Simulation summary

Formula & Space group & Functional & Remark & Formation energy from the elements [eV per atom] & experiment \\
\hline
In$_{4}$PO$_{4}$I & C2/m & MACE-MPA-0 (machine-learned potential) & - & -1.1 & - \\
Ti$_{2}$BiKO$_{6}$ & Pmm2 & r²SCAN & doubtful: it includes the strain energy of another functional's geometry & -2.7 & - \\
α-trisilicon tetranitride & - & r²SCAN & doubtful: it includes the strain energy of another functional's geometry & -1.3 & formation enthalpy -850.9 kJ/mol, or -1.26 eV/atom (α) \\
Pt$_{2}$LaGeSi & Pmm2 & GGA-PBEsol & - & -1.1 & - \\
AlB4N3As2 & Cm & r²SCAN+D3(BJ) & - & -0.4 & - \\
NbW3S7Se & P3m1 & rev-vdW-DF2 & - & -1.0 & - \\
CrCoB2 & Pmn21 & DFT-LDA & doubtful: it includes the strain energy of another functional's geometry & -0.5 & - \\
GeBi$_{2}$Se$_{2}$Te$_{2}$ & R-3m & GGA-PBEsol & - & 0.0 & - \\
SnMgO$_{2}$ & P4/nmm & r²SCAN & - & -1.9 & - \\
SnWS$_{4}$ & P3m1 & rev-vdW-DF2 & - & -0.5 & - \\
BiNbLi$_{2}$O$_{6}$ & R3 & SevenNet-0 (machine-learned potential) & - & -1.8 & - \\
In2GaSb3 & P3m1 & GGA-PBE & doubtful: it includes the strain energy of another functional's geometry & -0.1 & - \\
CaCNP & R3m & MACE-MPA-0 (machine-learned potential) & - & -0.5 & - \\
ordered GaSb$_{0.25}$As$_{0.75}$ & P-43m & GGA-PBEsol & - & -0.2 & - \\
NiYGe$_{3}$ & Cmmm & PET-OMat-S (machine-learned potential) & - & -0.6 & - \\
Ge2Sb2S5 & P-3m1 & DFT-LDA & - & -0.4 & - \\